ScHf₂Ti₅N₈ (I4/mmm)
functional: r2SCAN
average volume per atom: 10.3 Å³ per atom

In(NO₂)Cl₂ (Cmcm)
functional: rev-vdW-DF2
calculated min. direct gap: 2.79 eV

ordered SrMg₀.₅Zn₁.₅ (P6̄m2)
functional: r²SCAN, for the best-conducting or the mean polarisation
lowest plasmon energy for the most conductive or the average polarisation: 10.49 eV

NiAs-type vanadium phosphide
functional: r²SCAN, for the best-conducting or the mean polarisation
lowest plasmon energy for the most conductive or the average polarisation: 21.34 eV

Pb₂YPdO₆ (Cmmm)
functional: r2SCAN
smallest principal value of ħω_p: 1.14 eV
solar absorptance of a flat surface: 74 %
luminous transmittance in daylight (200 nm film): 1 %

sodium thioarsenite (R3c)
functional: r2SCAN
clamped-ion dielectric permittivity ε(∞): 4.22
lowest optical phonon frequency at Γ: 74 cm^-1
highest zone-centre vibrational frequency including the LO shift: 370 cm^-1
mean infrared-active phonon frequency: 107 cm^-1

K2AgVSe4 (Fddd)
functional: r2SCAN
clamped-ion dielectric permittivity ε(∞): 5.49

Zn₂PN₃ (Cmc2₁)
functional: r2SCAN
volumetric mass density: 5.40 g/cm³
decomposition energy ΔEd (compound minus competing phases): -202 meV atom⁻¹
cohesive energy of the solid: 4.00 eV/atom

La₁₃Sc₁₁O₃₆ (P1̄)
functional: r2SCAN
static dielectric constant: 34.4

Mg₈SiTe (P4mm)
functional: r2SCAN
width of the photon-energy interval showing hyperbolic behaviour: 0.00 eV
C*: 2
CIELAB lightness: 91
red–green coordinate a*: 0.00
CIELAB yellow-blue coordinate b*: 2
smallest principal value of ħω_p: 4.38 eV

Ag2S (Cmcm)
functional: r²SCAN+rVV10, averaged at 300 K
mean hole effective mass mh*: 0.522 m_0
experiment: Ag2S (α, monoclinic, P21/c): hole mass 7.8 m_e (density-of-states)

SrGeSb (Cmcm)
functional: r2SCAN
average volume per atom: 29.3 Å³ per atom

molybdenum diphosphide (P6̄m2)
functional: r2SCAN
magnetization M: 0.00 μB/atom

NaBaOI (P4/nmm)
functional: rev-vdW-DF2
magnetization M: 0.00 μB/atom

Ca₅Zn₃ (I4/mcm)
functional: r²SCAN+rVV10
magnetization M: 0.00 μB/atom

KBaPd₄Bi₄ (P4mm)
functional: r2SCAN
magnetization M: 0.00 μB/atom